Within r2SCAN+rVV10, the etch step H(g) → H (on its neighbour Ge), with the surface's Ge-Ge parted (the first reaction of H• near the Si-Ge back bond of (*Ge)(*Si)SiH2; once the site has reacted with 1 H2) on H-terminated Si0.5Ge0.5(100)-(2×1) surface with one H per dimer atom (near the site: one Ge atom starts bonded to Si at 2.39, Ge at 2.43, Ge at 2.44, Ge at 2.45 Å, 1.22 nm² cell) (remark: not checked against measurements; one random arrangement of the alloy) is found to have an E(product) − E(separated reactants) of -0.89 eV.